According to hybrid DFT (HSE06), WO2(SeO3) (Cc) has a theoretical Eg (direct) of 3.71 eV, a theoretical Eg^SOC of 3.66 eV and a theoretical minimum direct band gap with spin-orbit coupling of 3.68 eV.
According to r2SCAN+rVV10, Cu2SnI4 (C2/m) has a theoretical Eg (direct) of 2.05 eV and a theoretical Eg^SOC of 1.80 eV.
At the hybrid DFT (HSE06) level, monoclinic sodium strontium thorium chloride Na2SrThCl8 (P2/m) shows a theoretical Eg (direct) of 5.22 eV, a theoretical Eg^SOC of 5.21 eV and a theoretical minimum direct band gap with spin-orbit coupling of 5.21 eV.
According to hybrid DFT (HSE06), fayalite (Fe2O4Si) has a theoretical Eg (direct) of 3.19 eV.
At the hybrid DFT (HSE06) level, CaAl2As2O7 (R32) shows a theoretical Eg (direct) of 5.66 eV and a theoretical Eg^SOC of 5.54 eV.
At the r2SCAN+rVV10 level, monoclinic Ag(C4H4N2)(NO2) (C2/c) shows a theoretical Eg (direct) of 1.69 eV.
At the hybrid DFT (HSE06) level, monoclinic Cl3INp (P2_1/m) shows a theoretical Eg (direct) of 2.03 eV.
According to hybrid DFT (HSE06), orthorhombic potassium palladium vanadium sulfide K2PdVS4 (Fddd) has a theoretical Eg (direct) of 1.03 eV.
According to hybrid DFT (HSE06), orthorhombic cesium lithium protactinium selenide CsLiPaSe3 (Cmcm) has a theoretical Eg (direct) of 2.42 eV.
According to r2SCAN+rVV10, Cs4AuSF (I4mm) has a theoretical Eg (direct) of 1.90 eV and a theoretical Eg^SOC of 1.75 eV.
At the hybrid DFT (HSE06) level, tetragonal chromium vanadium oxide Cr2VO5 (I4_1/amd) shows a theoretical Eg (direct) of 2.46 eV.
According to r2SCAN+U, xanthiosite (As2Ni3O8) has a theoretical Eg (direct) of 3.23 eV.
At the GW (G₀W₀@r2SCAN) level, tetragonal potassium magnesium hydride K2MgH4 (I4/mmm) shows a theoretical Eg (direct) of 6.52 eV, a quasiparticle weight at the valence band maximum of 0.79 and a quasiparticle weight at the conduction band minimum of 0.84.
At the hybrid DFT (HSE06) level, monoclinic Ba2GeSe4 (P2_1/m) shows a theoretical Eg (direct) of 2.35 eV and a theoretical Eg^SOC of 2.29 eV.
According to hybrid DFT (HSE06), triclinic zinc indium tin chloride ZnIn2SnCl6 (P1) has a theoretical Eg (direct) of 3.18 eV, a theoretical Eg^SOC of 2.98 eV and a theoretical minimum direct band gap with spin-orbit coupling of 3.08 eV.
According to hybrid DFT (HSE06), monoclinic cesium holmium erbium sulfide Cs3HoEr2S6 (C2/m) (remark: 4f levels left out) has a theoretical Eg (direct) of 3.37 eV.